{"formula": "Ta3CrTe3Se5", "case": "2D sheet", "xc": "DFT-PBE", "remark": "doubtful: it includes the strain energy of another functional's geometry", "energy of mixing from Ta3CrSe8 and Ta3CrTe8 as such sheets [meV/atom]": 30.36}